| Compound | Symmetry | Method | Undoped Seebeck coefficient (a, 600 K) [μV/K] | Undoped Seebeck coefficient (a, 900 K) [μV/K] | Undoped Seebeck coefficient (c, 600 K) [μV/K] | Undoped Seebeck coefficient (c, 900 K) [μV/K] |
|---|---|---|---|---|---|---|
| AgIn3P2Se2 | P-4m2 | HSE06 + spin-orbit coupling | -561 | -360 | -689 | -484 |